Relaxed structures from a DFT study of these cases:
- solid La(C12H19)3 (C12H19 has SMILES Cc1c(C)c(C)[c-](C(C)C)c1C); molecular crystal
- gaseous La(C12H19)3 (C12H19 has SMILES Cc1c(C)c(C)[c-](C(C)C)c1C)

They can include metastable forms, forms that only their symmetry keeps from distorting, and reference structures, such as a clean host or a free molecule. Many lattices were held, and may come from another functional.

The crystal (La(C12H19)3), relaxed in rev-vdW-DF2 with the lattice free:
{"group": "C2/c", "cell": {"a": 35.346, "b": 10.2, "c": 18.491, "beta": 112.18}, "sites": [["C", "8f", 0.0124, 0.3812, 0.0994], ["C", "8f", 0.0169, 0.3913, 0.6579], ["C", "8f", 0.034, 0.4681, 0.1708], ["C", "8f", 0.0376, 0.1088, 0.9936], ["C", "8f", 0.0478, 0.0256, 0.7076], ["C", "8f", 0.0559, 0.1905, 0.327], ["C", "8f", 0.0742, 0.1813, 0.9866], ["C", "8f", 0.0775, 0.1481, 0.9081], ["C", "8f", 0.0802, 0.4673, 0.1982], ["C", "8f", 0.0881, 0.455, 0.5703], ["C", "8f", 0.0881, 0.0258, 0.2627], ["C", "8f", 0.0922, 0.1308, 0.3165], ["C", "8f", 0.0929, 0.4858, 0.3449], ["C", "8f", 0.1045, 0.4965, 0.1532], ["C", "8f", 0.1066, 0.4648, 0.2785], ["C", "8f", 0.1077, 0.0925, 0.5752], ["C", "8f", 0.1148, 0.1575, 0.0527], ["C", "8f", 0.1271, 0.0331, 0.7818], ["C", "8f", 0.1297, 0.0369, 0.0933], ["C", "8f", 0.1342, 0.1408, 0.3664], ["C", "8f", 0.1343, 0.1703, 0.7605], ["C", "8f", 0.146, 0.4962, 0.7059], ["C", "8f", 0.1474, 0.4814, 0.2832], ["C", "8f", 0.1485, 0.2464, 0.0727], ["C", "8f", 0.1508, 0.3628, 0.0252], ["C", "8f", 0.1512, 0.2189, 0.4409], ["C", "8f", 0.1561, 0.0421, 0.3429], ["C", "8f", 0.1717, 0.0551, 0.1414], ["C", "8f", 0.1821, 0.4456, 0.6904], ["C", "8f", 0.1829, 0.1856, 0.1297], ["C", "8f", 0.1846, 0.4975, 0.8561], ["C", "8f", 0.2007, 0.0043, 0.3832], ["C", "8f", 0.2028, 0.0476, 0.6822], ["C", "8f", 0.2095, 0.0662, 0.9617], ["C", "8f", 0.2259, 0.2365, 0.1597], ["C", "8f", 0.2305, 0.119, 0.393], ["H", "8f", 0.0087, 0.1528, 0.9541], ["H", "8f", 0.0163, 0.3913, 0.8556], ["H", "8f", 0.0188, 0.4121, 0.0481], ["H", "8f", 0.021, 0.3838, 0.4171], ["H", "8f", 0.0219, 0.3431, 0.609], ["H", "8f", 0.0221, 0.2779, 0.1119], ["H", "8f", 0.0262, 0.4271, 0.2188], ["H", "8f", 0.0281, 0.0519, 0.1703], ["H", "8f", 0.0301, 0.0698, 0.7396], ["H", "8f", 0.0317, 0.331, 0.7106], ["H", "8f", 0.0355, 0.1122, 0.3326], ["H", "8f", 0.037, 0.2524, 0.2776], ["H", "8f", 0.0371, 0.0048, 0.9774], ["H", "8f", 0.0378, 0.1126, 0.0533], ["H", "8f", 0.0485, 0.1677, 0.8588], ["H", "8f", 0.0514, 0.1019, 0.6687], ["H", "8f", 0.0623, 0.446, 0.3336], ["H", "8f", 0.0648, 0.2505, 0.3802], ["H", "8f", 0.0664, 0.3737, 0.5634], ["H", "8f", 0.0675, 0.2875, 0.9859], ["H", "8f", 0.0717, 0.4705, 0.0265], ["H", "8f", 0.0812, 0.0985, 0.5925], ["H", "8f", 0.0854, 0.044, 0.9063], ["H", "8f", 0.0911, 0.4076, 0.8542], ["H", "8f", 0.0963, 0.1121, 0.5119], ["H", "8f", 0.1018, 0.2054, 0.899], ["H", "8f", 0.1095, 0.2068, 0.7079], ["H", "8f", 0.1127, 0.4164, 0.5537], ["H", "8f", 0.114, 0.4446, 0.4002], ["H", "8f", 0.1206, 0.4046, 0.9923], ["H", "8f", 0.1268, 0.2708, 0.4524], ["H", "8f", 0.1283, 0.1735, 0.6043], ["H", "8f", 0.1356, 0.2376, 0.8084], ["H", "8f", 0.1632, 0.1828, 0.7519], ["H", "8f", 0.1636, 0.3323, 0.9816], ["H", "8f", 0.166, 0.1534, 0.4912], ["H", "8f", 0.1705, 0.4416, 0.0599], ["H", "8f", 0.173, 0.4003, 0.6323], ["H", "8f", 0.1742, 0.2924, 0.4416], ["H", "8f", 0.1784, 0.4825, 0.4091], ["H", "8f", 0.1878, 0.1474, 0.9546], ["H", "8f", 0.1896, 0.1467, 0.6729], ["H", "8f", 0.1951, 0.3944, 0.8605], ["H", "8f", 0.198, 0.3695, 0.7336], ["H", "8f", 0.2053, 0.4792, 0.1947], ["H", "8f", 0.2067, 0.0002, 0.5064], ["H", "8f", 0.2071, 0.0682, 0.8449], ["H", "8f", 0.211, 0.4413, 0.359], ["H", "8f", 0.2178, 0.0324, 0.7458], ["H", "8f", 0.2259, 0.1654, 0.3362], ["H", "8f", 0.2269, 0.1954, 0.432], ["H", "8f", 0.2275, 0.0474, 0.6593], ["H", "8f", 0.2276, 0.334, 0.1356], ["H", "8f", 0.2375, 0.415, 0.5818], ["H", "8f", 0.2399, 0.2445, 0.2241], ["H", "8f", 0.2408, 0.1068, 0.9845], ["H", "8f", 0.246, 0.1709, 0.1425], ["La", "8f", 0.1287, 0.2267, 0.2118]]}

A free molecule (36 C, 57 H and 1 La atoms), relaxed in rev-vdW-DF2:
94
pbc="F F F"
H 1.922 4.462 0.753
H 1.818 3.502 2.241
H 0.739 3.141 0.878
H 4.458 3.899 0.871
H 4.988 2.212 0.626
H 4.279 2.704 2.181
H 0.106 3.558 -1.907
H -0.926 2.95 -0.588
H -1.503 4.264 -1.633
H -2.127 2.103 -4.68
H -0.66 3.073 -4.422
H -2.254 3.763 -4.039
H -0.524 -4.612 1.176
H 0.104 -3.052 0.633
H -1.492 -3.621 0.059
H -2.387 -4.696 2.977
H -3.219 -3.191 3.448
H -3.446 -3.866 1.817
H 3.672 -2.537 -0.96
H 2.279 -3.332 -0.199
H 3.771 -3.101 0.718
H 3.065 -2.614 2.905
H 1.35 -2.908 2.608
H 1.85 -1.716 3.823
H -1.033 -3.083 -3.864
H -0.251 -3.474 -2.324
H -1.985 -3.09 -2.37
H 2.172 -2.32 -2.533
H 1.448 -2.223 -4.142
H 2.597 -0.983 -3.622
H -4.419 1.773 1.036
H -3.168 2.383 -0.052
H -4.195 1.024 -0.551
H -2.689 2.474 3.185
H -1.71 3.018 1.816
H -0.922 2.378 3.271
H 3.798 -0.545 -2.06
H 4.937 0.089 -0.869
H 3.835 1.192 -1.701
H 2.794 1.682 3.532
H 1.036 1.733 3.361
H 1.812 0.338 4.125
H -3.217 -0.241 -3.928
H -3.468 -1.433 -2.649
H -3.725 0.295 -2.324
H 1.206 2.284 -3.902
H 2.451 1.102 -3.48
H 1.88 2.257 -2.269
H -3.239 -2.538 -0.572
H -4.287 -1.111 -0.626
H -4.396 -2.232 0.732
H -1.687 -0.767 4.682
H -0.06 -1.205 4.151
H -0.482 0.497 4.415
H 2.831 2.654 -0.523
H -2.602 2.145 -2.233
H -0.772 -2.887 2.956
C 1.764 3.444 1.145
C 4.217 2.845 1.09
C -0.932 3.32 -1.629
C -1.654 2.838 -4.012
C -0.825 -3.578 0.933
C -2.71 -3.705 2.618
C 3.106 -2.619 -0.022
C 2.082 -2.113 2.827
C -1.005 -2.818 -2.789
C 1.768 -1.615 -3.277
C -3.655 1.459 0.299
C -1.78 2.243 2.597
C 3.905 0.191 -1.256
C 1.908 1.065 3.309
C -3.081 -0.426 -2.846
C 1.556 1.612 -3.102
C -3.689 -1.74 0.042
C -0.853 -0.458 4.025
C 2.813 2.481 0.569
C -1.562 2.29 -2.575
C -1.502 -2.889 2.129
C 2.653 -1.273 0.469
C 2.143 -1.034 1.784
C -0.689 -1.363 -2.596
C 0.611 -0.798 -2.778
C -2.696 0.493 0.93
C -1.848 0.857 2.022
C 2.939 -0.014 -0.126
C 2.075 0.375 1.984
C -1.624 -0.296 -2.513
C 0.488 0.621 -2.732
C -2.695 -0.926 0.82
C -1.362 -0.34 2.618
C 2.52 1.01 0.778
C -0.899 0.931 -2.524
C -1.822 -1.439 1.834
La -0.018 -0.202 -0.003

A free molecule (36 C, 57 H and 1 La atoms), relaxed in rev-vdW-DF2:
94
pbc="F F F"
H -1.41 0.576 -2.983
H -1.795 1.805 -4.209
H -3.067 1.196 -3.134
H -2.627 4.144 -3.431
H -2.369 4.64 -1.736
H -3.675 3.503 -2.141
H 1.352 0.868 -3.674
H 0.507 -0.561 -3.028
H 1.511 -0.706 -4.484
H 4.84 -0.429 -2.697
H 4.021 0.921 -3.514
H 4.075 -0.679 -4.289
H -0.289 -0.248 3.085
H 0.792 -1.614 3.492
H -0.46 -1.078 4.635
H -1.585 -3.411 4.733
H -1.945 -4.276 3.215
H -0.258 -4.025 3.724
H 0.054 3.659 2.728
H -0.14 2.058 3.47
H -1.496 3.189 3.447
H -3.433 1.865 3.073
H -2.543 0.352 3.248
H -3.97 0.428 2.195
H 4.31 0.091 2.638
H 2.657 0.332 3.224
H 3.19 -1.281 2.703
H 1.982 2.75 2.253
H 3.715 2.571 1.958
H 2.737 3.557 0.864
H 0.203 -4.441 -2.012
H 0.784 -2.887 -2.619
H 1.715 -3.765 -1.388
H -2.453 -3.44 -2.387
H -1.493 -2.078 -2.982
H -3.04 -1.782 -2.165
H 0.841 4.22 0.658
H -0.708 4.957 0.237
H 0.29 4.233 -1.028
H -4.383 1.617 -1.124
H -3.682 0.009 -1.344
H -4.485 0.426 0.177
H 4.734 -1.823 -0.36
H 3.727 -2.523 0.913
H 3.317 -2.781 -0.797
H 1.317 2.608 -2.287
H 3.065 2.486 -2.516
H 2.413 3.475 -1.203
H 1.819 -3 2.214
H 2.037 -3.923 0.719
H 0.909 -4.494 1.95
H -3.817 -3.125 1.009
H -3.777 -1.442 1.546
H -4.071 -1.826 -0.161
H -0.669 2.978 -2.456
H 2.677 -1.657 -2.533
H -2.246 -1.787 3.054
C -2.007 1.482 -3.177
C -2.641 3.794 -2.385
C 1.444 -0.215 -3.499
C 3.973 -0.161 -3.32
C -0.242 -1.245 3.566
C -1.255 -3.563 3.692
C -0.644 2.82 2.847
C -3.077 0.979 2.515
C 3.256 -0.207 2.472
C 2.733 2.633 1.456
C 0.699 -3.5 -1.707
C -2.135 -2.406 -2.148
C -0.037 4.107 0.012
C -3.827 0.815 -0.609
C 3.688 -2.043 -0.073
C 2.276 2.532 -1.748
C 1.29 -3.588 1.447
C -3.488 -2.108 0.723
C -1.677 2.609 -2.187
C 2.658 -0.558 -2.625
C -1.241 -2.227 2.93
C -1.117 2.303 1.517
C -2.228 1.416 1.356
C 2.818 0.102 1.07
C 2.528 1.418 0.597
C -0.091 -2.829 -0.622
C -1.424 -2.353 -0.826
C -0.782 2.824 0.238
C -2.55 1.357 -0.03
C 2.911 -0.76 -0.057
C 2.367 1.355 -0.817
C 0.16 -2.858 0.779
C -2.012 -2.135 0.45
C -1.62 2.191 -0.732
C 2.564 -0.009 -1.218
C -1.015 -2.373 1.441
La 0.035 -0.027 0.196
